Formula	Space group	Case	Functional	Result
GdTe	Fm-3m	(100) surface, ending in GdTe over GdTe	r2SCAN+rVV10	change in distance of the outermost Gd atoms from the slab midplane on relaxation -0.17 angstrom; change in distance of the outermost Te atoms from the slab midplane on relaxation 0.19 angstrom
Bi3ScS6	R-3	(21-34) surface, ending in Bi2S3 over S	r2SCAN+rVV10	change in distance of the outermost Bi atoms from the slab midplane on relaxation -0.11 angstrom
monoclinic Ca<sub>6</sub>Al<sub>2</sub>O(20-1)	C2/m	terminated by 2 Ca, with Al beneath	r²SCAN	change in distance of the outermost Ca atoms from the slab midplane on relaxation -0.16 angstrom
monoclinic Ba<sub>2</sub>Al<sub>2</sub>S<sub>5</sub>(110)	C2/c	BaAl-terminated, with 2 S beneath	r2SCAN+rVV10	change in distance of the outermost Ba atoms from the slab midplane on relaxation -0.22 angstrom; change in distance of the outermost Al atoms from the slab midplane on relaxation -0.47 angstrom
monoclinic Yb<sub>2</sub>Cr<sub>2</sub>C<sub>3</sub>(001)	C2/m	Yb-terminated, with C beneath	r²SCAN	change in distance of the outermost Yb atoms from the slab midplane on relaxation -0.02 angstrom
hexagonal molybdenum phosphide(0001)	-	terminated by a half layer of P, with Mo beneath	r²SCAN	change in distance of the outermost P atoms from the slab midplane on relaxation -0.10 angstrom
xilingolite (Pb<sub>3</sub>Bi<sub>2</sub>S<sub>6</sub>)	-	(010) slab, Pb<sub>3</sub>Bi<sub>2</sub>S<sub>6</sub>-terminated, with Pb<sub>3</sub>Bi<sub>2</sub>S<sub>6</sub> beneath	r2SCAN+rVV10	change in distance of the outermost Bi atoms from the slab midplane on relaxation -0.16 angstrom
orthorhombic Dy<sub>3</sub>Cu<sub>4</sub>Sn<sub>4</sub>(011)	Immm	DyCu-terminated, with Sn beneath	r²SCAN	change in distance of the outermost Cu atoms from the slab midplane on relaxation -0.82 angstrom; change in distance of the outermost Dy atoms from the slab midplane on relaxation -0.26 angstrom
monoclinic La<sub>3</sub>Ni<sub>2</sub>In<sub>3</sub>(20-1)	C2/m	terminated by a half layer of La, with In beneath	r²SCAN	change in distance of the outermost La atoms from the slab midplane on relaxation -0.05 angstrom
monoclinic WMo<sub>3</sub>(001)	C2/m	Mo-terminated, with Mo, Mo, W, Mo, W, Mo, Mo, Mo, Mo and W beneath	r²SCAN	change in distance of the outermost Mo atoms from the slab midplane on relaxation -0.20 angstrom
orthorhombic Ba<sub>2</sub>SmInSe<sub>5</sub>(010)	Cmc2<sub>1</sub>	Se-terminated, with InSe beneath	r2SCAN+rVV10	change in distance of the outermost Se atoms from the slab midplane on relaxation -0.04 angstrom
tetragonal SrO<sub>2</sub> (strontium peroxide)	I4/mmm	(105) slab, terminated by a half layer of SrO<sub>2</sub>, with SrO<sub>2</sub> beneath	r²SCAN	change in distance of the outermost Sr atoms from the slab midplane on relaxation -0.20 angstrom; change in distance of the outermost O atoms from the slab midplane on relaxation -0.03 angstrom
trigonal MnNi<sub>3</sub>Al<sub>2</sub>(0001)	P-3m1	terminated by a half layer of Ni, with Al beneath	r²SCAN	change in distance of the outermost Ni atoms from the slab midplane on relaxation -0.31 angstrom
Bi3GaO6	Cmc21	(110) surface, ending in O over Bi, O and Ga	r²SCAN	change in distance of the outermost O atoms from the slab midplane on relaxation -0.28 angstrom
RuNiLa2O6(10-1)	P21/c, #14	terminated by 2 O, with O beneath	r²SCAN	change in distance of the outermost O atoms from the slab midplane on relaxation -0.21 angstrom
Ag2GaAlO4	P-3m1	(10-11) surface, ending in half a plane of Ga over O	r²SCAN	change in distance of the outermost Ga atoms from the slab midplane on relaxation -0.35 angstrom
monoclinic Ba<sub>2</sub>ZnO<sub>3</sub>(010)	C2/c	terminated by 2 Ba, with 2 O beneath	r²SCAN	change in distance of the outermost Ba atoms from the slab midplane on relaxation -0.12 angstrom
ThFe5	P6/mmm	(10-11) surface, ending in half a plane of Fe over Fe and ThFe2	r²SCAN	change in distance of the outermost Fe atoms from the slab midplane on relaxation -0.20 angstrom
tetragonal Ba<sub>3</sub>Sc<sub>2</sub>O<sub>6</sub>(103)	I4/mmm	Ba-terminated, with 2 O beneath	r²SCAN	change in distance of the outermost Ba atoms from the slab midplane on relaxation -0.34 angstrom
Sc2Mg2PdPt2Zn	P-4m2	(112) surface, ending in Sc2Mg2PdPt2Zn over Sc2Mg2PdPt2Zn	r²SCAN	change in distance of the outermost Mg atoms from the slab midplane on relaxation 0.10 angstrom; change in distance of the outermost Pd atoms from the slab midplane on relaxation -0.10 angstrom; change in distance of the outermost Pt atoms from the slab midplane on relaxation -0.21 angstrom; change in distance of the outermost Zn atoms from the slab midplane on relaxation -0.06 angstrom
Ca2MnAl2Si3O12(OH)	P21/m	(10-1) surface, ending in half a plane of Al over O	r2SCAN+U	change in distance of the outermost Al atoms from the slab midplane on relaxation -1.45 angstrom
Hf	P63/mmc	(10-10) surface, ending in half a plane of Hf over Hf	r²SCAN	change in distance of the outermost Hf atoms from the slab midplane on relaxation -0.28 angstrom
orthorhombic Ba<sub>3</sub>Al<sub>2</sub>P<sub>4</sub>(001)	Pnma	P-terminated, with 2 Al beneath	r2SCAN+rVV10	change in distance of the outermost P atoms from the slab midplane on relaxation -0.09 angstrom
Sc2Mg2CuAgAu2	P-4m2	(001) surface, ending in half a plane of AgAu over ScMg	r²SCAN	change in distance of the outermost Ag atoms from the slab midplane on relaxation 0.06 angstrom; change in distance of the outermost Au atoms from the slab midplane on relaxation -0.20 angstrom
orthorhombic Mn<sub>3</sub>Si (trimanganese silicide)	Pmmn	(001) slab, terminated by 2 Mn, with Si beneath	r²SCAN	change in distance of the outermost Mn atoms from the slab midplane on relaxation 0.12 angstrom
Rb2PdC2	P-3m1	(10-10) surface, ending in Rb over PdC2	r²SCAN	change in distance of the outermost Rb atoms from the slab midplane on relaxation -0.11 angstrom
orthorhombic Pd<sub>2</sub>Si (palladium silicide)	Pnma	(210) slab, Si-terminated, with Pd beneath	r²SCAN	change in distance of the outermost Si atoms from the slab midplane on relaxation -0.16 angstrom
Pa	I4/mmm	(100) surface, ending in half a plane of Pa over Pa	r²SCAN	change in distance of the outermost Pa atoms from the slab midplane on relaxation -0.42 angstrom
triclinic C<sub>16</sub>H<sub>14</sub>FeN<sub>6</sub>S<sub>4</sub>(011)	P-1	S-terminated, with C, H, HS, H, N, C, C<sub>2</sub>H, H, N and C<sub>4</sub>H beneath	r2SCAN+rVV10	change in distance of the outermost S atoms from the slab midplane on relaxation -0.19 angstrom
tetragonal Zr<sub>3</sub>Al<sub>2</sub>(101)	P4<sub>2</sub>/mnm	Al-terminated, with Zr beneath	r²SCAN	change in distance of the outermost Al atoms from the slab midplane on relaxation 0.04 angstrom
tetragonal Mg<sub>2</sub>CoIr<sub>5</sub>B<sub>2</sub>(001)	P4/mbm	terminated by a half layer of Mg<sub>2</sub>CoB<sub>2</sub>, with 5 Ir beneath	r²SCAN	change in distance of the outermost Mg atoms from the slab midplane on relaxation -0.10 angstrom; change in distance of the outermost Co atoms from the slab midplane on relaxation -0.26 angstrom; change in distance of the outermost B atoms from the slab midplane on relaxation -0.25 angstrom
orthorhombic LaPdIn<sub>2</sub>(001)	Cmcm	In-terminated, with LaPd beneath	r²SCAN	change in distance of the outermost In atoms from the slab midplane on relaxation -0.16 angstrom